{"compound": "Ti2NbCo6Ni3", "space_group": "R3m", "method": "LDA", "DOS near EF (about ±0.4 eV) [states/eV per atom]": 1.175}